Computed values

- diffusion of Si along the boundary of a Σ7 (321)[-111] symmetric tilt bicrystal of fcc Rh: PBEsol (remark: the same calculation in r2SCAN missed its lab check) energy of the substitutional Si above the most stable state of Si there 0.00 eV, energy of the pair of substitutional Si and a vacancy on Rh sites above the most stable state of Si there 0.88 eV, energy of the Si interstitial or interstitialcy above the most stable state of Si there 0.40 eV